At the GGA-PBEsol level, O diffusion along the coincidence interface of Cu(111) with O-terminated α-quartz SiO2(0001) (matched at 4:1 surface cells, rotated by 0°, SiO2 strained by 2.8% and 2.8%) (remark: the same calculation in r2SCAN missed its lab check; an idealized interface) shows a barrier to interstitial diffusion of O along [1̄01] of 1.13 eV. According to r²SCAN, GB diffusion of O in the Σ5 (210)[001] symmetric tilt GB of fcc Cu (remark: this method missed its lab check) has a barrier to interstitial diffusion of O along [001] of 0.34 eV and a barrier to interstitial diffusion of O along [12̄0] of 0.67 eV.